DFT results

Within DFT (LDA), ordered NaInAs₀.₅P₀.₅ in P1̄ (remark: doubtful: the gap is so narrow that the bands may be inverted) is found to have a conduction-band effective mass of 0.09 m_0.
GaAlAgLiS₄ in I4̄ was studied in DFT (PBEsol), where its conduction-band effective mass equals 0.26 m_0.
Au₃AgCa₂Ge₂S₄Se₄ in P2 was studied in DFT (PBEsol) (remark: doubtful: it relaxed to a cell whose proportions differ from the given one's by over 8%), where its conduction-band effective mass equals 0.34 m_0.
ScSbTe₃ in Pnma was studied in DFT (r2SCAN), where its conduction-band effective mass equals 0.52 m_0.
Br₂ICl in C2/m was studied in TASK, where its conduction-band effective mass equals 2.19 m_0.
BiSc₃S₆ in P2₁/m was studied in DFT (r2SCAN), where its conduction-band effective mass equals 1.20 m_0.
PtBaO₃ in P6₃mc was studied in DFT (LDA) (remark: doubtful), where its conduction-band effective mass equals 1.41 m_0.
Mg4SnGeO8 in F-43m was studied in DFT (PBEsol), where its conduction-band effective mass equals 0.29 m_0.
SnBaS₃ in C2/m was studied in DFT (PBEsol) (remark: doubtful), where its conduction-band effective mass equals 0.32 m_0.
ZnSnCdO₃ in P2₁/m was studied in DFT (r2SCAN), where its conduction-band effective mass equals 0.42 m_0.
Within SCAN+rVV10, Ta2SbO7F in Cmmm is found to have a conduction-band effective mass of 0.33 m_0.
Na₃Ba₃Sb₂Bi in P6̄2m was studied in DFT (r2SCAN), where its conduction-band effective mass equals 0.24 m_0.